Calculated properties

## purple plague [Fm-3m], Pt substitutional on Au, element-rich limits at μi = μi(pure element) or where a vacancy formation energy reaches zero, other compounds neglected
PBEsol on r²SCAN geometries results
remark: not checked against measurements
solution energy of Pt under Au-rich conditions, relative to bulk Pt: -1.40 eV
solution energy of Pt under Al-rich conditions, relative to bulk Pt: -2.75 eV

## bixbyite In2O3 [Ia-3], Mg on In's site next to Zn on In's site, in its lowest form at each charge
r²SCAN results
remark: not checked against measurements
relaxation volume in charge state 0: -7.9 Å3
lower bound over defect orientations of the formation energy change per unit tensile biaxial strain in the (001) plane, defect charge 0: 44 meV/%
max. slope of formation energy vs. (001) biaxial tensile strain across orientational variants of the defect, charge 0: 161 meV/%
strain sensitivity of the defect formation energy under [110] uniaxial tensile stress, signed minimum over orientations (q = 0): 9 meV/%
maximum ∂E_form/∂ε over orientations, uniaxial tension along [110] with lateral relaxation, charge state 0: 83 meV/%

## a-In-Zn-O (cation ratio In:Zn = 1:5), Zn atom (bonded to 4 O at 1.88 to 2.11 Å), no defects, quench #6
r²SCAN results
remark: such values missed their lab check; a learned potential made the glass
⁶⁷Zn NQCC (C_Q): -23.2 MHz
quadrupolar asymmetry parameter ηQ: 0.71

## three-Ga-backed N dangling-bond trap near the HfO2-on-GaN(0001) interface, d = 1.3 Å into GaN, interface 2: N-polar GaN(000-1)/HfO2
HSE results
remark: one site in one model; shallow levels aren't counted
equilibrium charge state with EF = E_VBM of GaN: 0.00 e

## MoS2, recoiling Mo atom, 2H polytype, bonded to 6 S, 150-atom cell at 0 K, at r2SCAN+rVV10's lattice, kicked about 3° off [10-10], 65° from pointing at a bonded neighbour, on a line that passes 1.4 Å from the Mo atom 2.8 Å ahead, one trajectory after a recoil of 51.4 eV
r²SCAN molecular dynamics results
kinetic energy of the primary knock-on atom at 763.47 fs: 0.46 eV
kinetic energy of the primary knock-on atom at 1144.77 fs: 0.13 eV

## O vacancy plus N close to the interface between monoclinic-phase HfO2(001) and amorphous SiO2, at a depth of 1.5 Å in monoclinic HfO2 from interface 1
r²SCAN results
remark: one site in one model; one charge is only metastable; includes a wider rearrangement of the stack; the same calculation in HSE06 missed its lab check
(+5/+4) charge transition level above the VBM of monoclinic HfO2: -0.19 eV

## α-quartz silica, Mg–vacancy defect pair (Mg_Si–V_O), spin-polarized, total moment 1 μB at charge state +1 and 0 μB at charge state 0
HISS results
remark: such values missed their lab check
vertical emission energy for radiative electron capture at charge state +1: 5.30 eV
vertical absorption energy for exciting an electron from the defect at charge 0 to the conduction band: 8.33 eV
vertical photoluminescence energy for hole capture at charge 0: 0.64 eV
vertical photoionization energy for hole emission from charge state +1: 3.67 eV

## aluminum nitride, S–Ti defect pair (S_N–Ti_Al), charge 0, spin 1, about C3v symmetry, nucleus: Al with 4 N at 1.89 to 1.93 Å, 4.35 Å from the atom with the most spin
DD-PBE0 on HSE06 geometries results
²⁷Al CQ: 3.56 MHz
atomic spin population (Voronoi partitioning): 0.004 electrons